r2SCAN+DMFT at 600 K with a fixed double counting run on Sc2Co (I4/mcm), double counting: fixed, bands: r2scan, kelvin: 600 (remark: with mostly assumed scattering) finished: κe(600 K) from paramagnetic DMFT = 24.7 W m⁻¹ K⁻¹
r2SCAN+DMFT at 600 K with a fixed double counting run on CoMg (Fd-3m, cubic), double counting: fixed, bands: r2scan, kelvin: 600 (remark: with mostly assumed scattering) finished: κe(600 K) from paramagnetic DMFT = 13.5 W m⁻¹ K⁻¹
r2SCAN+DMFT at 600 K run on CoLaN (P42/mmc, tetragonal), double counting: following, bands: r2scan, kelvin: 600 (remark: with mostly assumed scattering) finished: κe(600 K) from paramagnetic DMFT = 15.4 W m⁻¹ K⁻¹
r2SCAN+DMFT at 600 K run on O6Ru2V (P42/mnm, tetragonal), double counting: following, bands: r2scan, kelvin: 600 (remark: with mostly assumed scattering) finished: κe(600 K) from paramagnetic DMFT = 8.3 W m⁻¹ K⁻¹
r2SCAN+DMFT at 600 K with a fixed double counting run on V2Co3Sn2 (P-4m2) (remark: with mostly assumed scattering) finished: κe(600 K) from paramagnetic DMFT = 4.4 W m⁻¹ K⁻¹
r2SCAN+DMFT at 600 K with a fixed double counting run on L21 Co2SnTa, double counting: fixed, bands: r2scan, kelvin: 600 (remark: with mostly assumed scattering) finished: κe(600 K) from paramagnetic DMFT = 13.6 W m⁻¹ K⁻¹
r2SCAN+DMFT at 600 K with a fixed double counting run on Mn20Si7Ti (R-3, rhombohedral), double counting: fixed, bands: r2scan, kelvin: 600 (remark: with mostly assumed scattering) finished: κe(600 K) from paramagnetic DMFT = 14.3 W m⁻¹ K⁻¹
r2SCAN+DMFT at 600 K with a fixed double counting run on As2Co2Ni3 (Ibam, orthorhombic) (remark: with mostly assumed scattering) finished: κe(600 K) from paramagnetic DMFT = 20.0 W m⁻¹ K⁻¹
r2SCAN+DMFT at 600 K with a fixed double counting run on Al3MnNi2 (Cmmm, orthorhombic) (remark: with mostly assumed scattering) finished: κe(600 K) from paramagnetic DMFT = 21.6 W m⁻¹ K⁻¹
r2SCAN+DMFT at 600 K with a fixed double counting run on Al2Mn5Si10V (P2, monoclinic), double counting: fixed, bands: r2scan, kelvin: 600 (remark: with mostly assumed scattering) finished: κe(600 K) from paramagnetic DMFT = 3.1 W m⁻¹ K⁻¹
r2SCAN+DMFT at 600 K with a fixed double counting run on B2FeNi (Pmc21, orthorhombic), double counting: fixed, bands: r2scan, kelvin: 600 (remark: with mostly assumed scattering) finished: κe(600 K) from paramagnetic DMFT = 9.4 W m⁻¹ K⁻¹
r2SCAN+DMFT at 600 K run on RuO2 (Pa-3) (remark: with mostly assumed scattering) finished: κe(600 K) from paramagnetic DMFT = 15.3 W m⁻¹ K⁻¹